First-principles data

half-Heusler HfPtSn by LDA -> lowest optical phonon frequency at Γ (imaginary shown as negative) 157.9 cm-1
LiRh (P-6m2), -2% biaxial strain in the (0001) plane by PBEsol -> lowest optical phonon frequency at Γ (imaginary shown as negative) 179.4 cm-1
ordered InSe0.5S0.5, sheet by r²SCAN -> lowest optical phonon frequency at Γ (imaginary shown as negative) 41.83 cm-1
IrCo3Si4 (R3), +1% uniaxial strain along [0001] by PBE -> lowest optical phonon frequency at Γ (imaginary shown as negative) 130.8 cm-1
zirconium orthosilicate (F-43m) by MACE-MPA-0 (machine-learned potential) -> lowest optical phonon frequency at Γ (imaginary shown as negative) 48.16 cm-1
fluorite-type NbH2 (Fm-3m) by PET-OMat-S (machine-learned potential) -> lowest optical phonon frequency at Γ (imaginary shown as negative) 1084 cm-1
lanthanum oxyselenide (P-3m1) by PBEsol -> lowest optical phonon frequency at Γ (imaginary shown as negative) 104.9 cm-1
NbWSe4 (P-6m2), biaxially strained by -1.2% in the (0001) plane by PBE+D3(BJ) -> lowest optical phonon frequency at Γ (imaginary shown as negative) 26.46 cm-1
hexagonal gallium(III) nitride, at 7.5 GPa by GFN1-xTB (tight binding) -> lowest optical phonon frequency at Γ (imaginary shown as negative) 94.46 cm-1
Ag5CdSn2 (Pmm2) by PET-MAD-S 1.6 (machine-learned potential) -> lowest optical phonon frequency at Γ (imaginary shown as negative) 47.95 cm-1
B2 NiAl (Pm-3m), +0.8% biaxial strain in the (110) plane by EAM (force field) -> lowest optical phonon frequency at Γ (imaginary shown as negative) 309.2 cm-1
cubic STO (Pm-3m) by r²SCAN -> lowest optical phonon frequency at Γ (imaginary shown as negative) -84.39 cm-1, ε_∞ (isotropic average) 5.637, direction-averaged n(0) 2.374, birefringence Δn (n_e − n_o) 0.000 [observed: electronic permittivity = 5.2 (perovskite), refractive index = 2.4028 (at 600 nm); SrTiO3 (phase not stated): size of the birefringence = 0.001 (single crystal, 99% 18O-substituted, ferroelectric, approximate low-temperature maximum, zero field, rotating analyzer)]
ordered Nb2Sb0.5As0.5Bi (Pc) by PET-OMat-S (machine-learned potential) -> lowest optical phonon frequency at Γ (imaginary shown as negative) 46.04 cm-1
stannite Cu2HgSiTe4 by r²SCAN -> lowest optical phonon frequency at Γ (imaginary shown as negative) 36.31 cm-1
ordered Ga0.5Al0.5Sb (P-4m2) by LDA -> lowest optical phonon frequency at Γ (imaginary shown as negative) 57.69 cm-1
Ni7Ru (Fm-3m) by MACE-MPA-0 (machine-learned potential) -> lowest optical phonon frequency at Γ (imaginary shown as negative) 113.2 cm-1
NbWS4, sheet, +3% in-plane biaxial strain by GFN1-xTB (tight binding) -> lowest optical phonon frequency at Γ (imaginary shown as negative) 99.33 cm-1
Cd3PbSe4 (Amm2) by PBEsol -> lowest optical phonon frequency at Γ (imaginary shown as negative) 10.34 cm-1
RbAgO (P4/nmm) by MACE-MPA-0 (machine-learned potential) -> lowest optical phonon frequency at Γ (imaginary shown as negative) -59.49 cm-1
fluorite-type Al2Cu (Fm-3m), at 5 GPa by PBE -> lowest optical phonon frequency at Γ (imaginary shown as negative) 290.5 cm-1
zinc silicon nitride (P3m1), under biaxial strain of +2.25% in the (0001) plane, other dimensions fixed by MACE-MPA-0 (machine-learned potential) -> lowest optical phonon frequency at Γ (imaginary shown as negative) 165.8 cm-1
Zn2SeTe (P3m1) by PBEsol -> lowest optical phonon frequency at Γ (imaginary shown as negative) 43.27 cm-1
YGa4AlN6 (Cm) by r²SCAN -> lowest optical phonon frequency at Γ (imaginary shown as negative) 142.9 cm-1, ε_∞ (isotropic average) 5.458, direction-averaged n(0) 2.336
boron antimonide, sheet, +1% in-plane biaxial strain by SevenNet-0 (machine-learned potential) -> lowest optical phonon frequency at Γ (imaginary shown as negative) 110.0 cm-1
K2Hg2PSb (P-6m2) by MACE-MPA-0+D3(BJ) (machine-learned potential) -> lowest optical phonon frequency at Γ (imaginary shown as negative) -37.16 cm-1
TiCo (Pm-3m), biaxially strained by -0.75% in the (001) plane by PBEsol -> lowest optical phonon frequency at Γ (imaginary shown as negative) 235.6 cm-1
Co2TiAg (Pmm2) by MACE-MPA-0 (machine-learned potential) -> lowest optical phonon frequency at Γ (imaginary shown as negative) 61.88 cm-1
HfVN2 (P-6m2) by PET-OMat-S (machine-learned potential) -> lowest optical phonon frequency at Γ (imaginary shown as negative) 164.8 cm-1
TiSi (Cmmm), +1.6% uniaxial strain along [001] by LDA -> lowest optical phonon frequency at Γ (imaginary shown as negative) 125.9 cm-1
MgGeZn2O4 (P-42m) by SevenNet-0 (machine-learned potential) -> lowest optical phonon frequency at Γ (imaginary shown as negative) 32.86 cm-1
white tin (tin), ε_[110] = -1.6%, uniaxial by PBEsol -> lowest optical phonon frequency at Γ (imaginary shown as negative) 49.56 cm-1
β-silicon carbide, biaxially strained by +1.5% in the (001) plane by r²SCAN -> lowest optical phonon frequency at Γ (imaginary shown as negative) 775.2 cm-1